Compound; Space group; System; Functional; Remark; Result
baddeleyite-type hafnia; -; Hf-site Mg paired with Hf-site Mg; HSE; "the host may rearrange around Mg_Hf–Mg_Hf(+1); a lower state of Mg_Hf–Mg_Hf(+1) may be missing; the host may rearrange around Mg_Hf(+2)"; complex binding energy (positive means attraction) for Fermi level at the host's own trapped hole's level 0.08 eV
α-quartz SiO2; P3221; C on O's site next to a vacancy of O; PBE0; C_O–v_O(+1) has rearranged away from the named sites; complex binding energy (positive means attraction) for C_O• + V_O× → (C_O–V_O)• 3.04 eV